gaseous AlCl3(NCMe)⁺, doublet, cation of: (acetonitrile)trichloroaluminium by ωB97X-D3(BJ) => largest Cl–Al–N bond angle 111 degrees